First-principles data

1. Ag replacing Cu at the Σ5 (310) symmetric tilt boundary about [001] in the θ phase CuAl$_2$, one solute atom per 0.91 nm²: r²SCAN (remark: not checked against measurements) Rice-Wang change in the work of separation per solute atom (negative if embrittling) (solute at its most stable site on either fracture surface) -0.64 eV, change in the work of separation per area (solute at its most stable site on either fracture surface) -0.11 J/m², free-surface segregation energy from a substitutional site in bulk CuAl2 (negative if bound) (solute at its most stable site on either fracture surface) -0.73 eV
2. O vacancy with added 2 F near the interface of amorphous Al2O3 on SnO(001), 1.1 Å into the amorphous Al2O3 from interface 1: HSE06+D3(BJ) (remark: one site in one model; not checked against measurements) binding energy (positive if bound) relative to 2 separate atoms of interstitial F 5.2 Å into the amorphous Al2O3 (Fermi level at the VBM of SnO) 5.49 eV, binding energy (positive if bound) relative to 2 separate atoms of interstitial F 5.2 Å into the amorphous Al2O3 (Fermi level at mid-gap of SnO) 5.25 eV, binding energy (positive if bound) relative to 2 separate atoms of interstitial F 5.2 Å into the amorphous Al2O3 (Fermi level at the CBM of SnO) 5.00 eV
3. SiH$_2$I$_2$* → SiHI$_2$* + H* on Ni-precovered Ni/Si-terminated NiSi(111) (7.8 Ni/nm²), 1.16 nm² cell: rev-vdW-DF2 (remark: this method missed its lab check on clean surfaces' barriers; an adsorbate has partly split; an adsorbed state may be short-lived; the path may rise further; only an estimate, as no saddle converged; further bonds break past the saddle; the top lies below the separated reactants or products) reverse activation barrier from the separately adsorbed products -0.19 eV
4. θ-TaN, migration of the Zr$_{\mathrm{Ta}}$–V$_{\mathrm{Ta}}$ pair, path: the lowest for long-range travel: RPBE (remark: a rival form or path lies close; not checked against measurements) lowest principal value of the saddle's elastic dipole less the ground state's orientation average (positive if it expands the crystal) -0.5 eV, middle principal value of the saddle's elastic dipole less the ground state's orientation average (positive if it expands the crystal) 1.6 eV, highest principal value of the saddle's elastic dipole less the ground state's orientation average (positive if it expands the crystal) 18.0 eV
5. near-interface V_Si at SiO$_2$/relaxed Si$_{0.25}$Ge$_{0.75}$(001), 8.0 Å into the Si0.25Ge0.75 from interface 1, at a site bonded to 3 Ge + 1 Si: HISS (remark: one site in one model; includes a wider rearrangement of the stack; the carrier is trapped on other atoms nearby; not converged with the cell's size; the same calculation in HSE06 missed its lab check) transition level above valence band of Si0.25Ge0.75 (+1/0) 0.11 eV
6. ZnSe (F-43m) with Al on 3.12% of the Zn sites (6.9×10²⁰ cm⁻³), periodic array of neutral dopants, at the undoped r2SCAN lattice, no spin-orbit coupling: TASK on r2SCAN geometries (remark: the same calculation in HSE06 missed its lab check) calculated change in the band gap on doping (between the host-like band edges) -0.014 eV
7. N$_2$ on Ru(0001) with 2.9 TMM nm⁻² preadsorbed, 1.02 nm² cell, tmm: trimethylenemethane: rev-vdW-DF2 (remark: this method missed its lab check on clean surfaces) adsorption energy (negative if bound) -0.43 eV, change in adsorption energy from the clean surface (positive if weaker) 0.31 eV
8. monoclinic ZrO$_2$ [No. 14], scandium dopant on a zirconium site (ScZr), charge +1, spin 1, about C1 symmetry, nucleus: O with 3 Zr at 2.05 to 2.22 Å, 4.08 Å from the atom with the most spin: PBEsol on HSE06 geometries (remark: a lower, rearranged state exists) isotropic ¹⁷O hyperfine coupling a -5.27 MHz, axial ¹⁷O hyperfine coupling b (A∥ = a + 2b) -9.45 MHz, quadrupole coupling eQVzz/h of ¹⁷O -2.13 MHz, net spin on the atom (in its Voronoi cell) 0.128 electrons
9. gaseous RuO2I2, name: diiododioxoruthenium: binary-encounter-Bethe (BEB) theory on G0W0 levels//ωB97X-D3(BJ) (remark: not checked against measurements) total electron-impact ionization cross section at 70 eV 18.0 Å², total electron-impact ionization cross section at 100 eV 17.2 Å², total electron-impact ionization cross section at 200 eV 13.5 Å², total electron-impact ionization cross section at 500 eV 7.94 Å², total electron-impact ionization cross section at 1000 eV 4.81 Å²
10. gaseous Mn(hfac), name: (hexafluoroacetylacetonato)manganese: ωB97M-V//ωB97X-D3(BJ) (remark: not checked against measurements; spin-contaminated) adiabatic electron affinity 1.91 eV
11. the aqueous cleavage of the Si-Si bond of SiF3-Si(SiH3)(GeH3)2 (a cluster model of SiGe) by water, 3 further explicit waters, in pure water, associative path: ωB97M-V/SMD//B3LYP-D4 (remark: this method missed its lab check) Gibbs energy of the reactant complex relative to the separated reactants (25 °C) 24.0 kJ/mol, Gibbs energy of the first transition state relative to the separated reactants (Si-O forms and H transfer, 25 °C) 55.7 kJ/mol, Gibbs energy of the intermediate relative to the separated reactants (adduct, 25 °C) 9.7 kJ/mol, Gibbs energy of the second transition state relative to the separated reactants (Si-Si breaks and 2 H transfers, 25 °C) 73.1 kJ/mol, Gibbs energy of the product complex relative to the separated reactants (25 °C) -76.2 kJ/mol
12. Si4O5N2 on Si(001), N atom (bonded to 3 Si at 1.70 to 1.72 Å; 4.7 Å from the defect's centre; 3.7 Å into the amorphous Si4O5N2 from the other interface) at interstitial H (charge -1; 4.2 Å into the amorphous Si4O5N2 from the interface) in a stack: HSE06 ΔSCF (remark: atoms' shifts narrowly missed their lab check; one small model of the interface) core-level N 1s binding-energy shift (relative to the same atom without the defect) -0.35 eV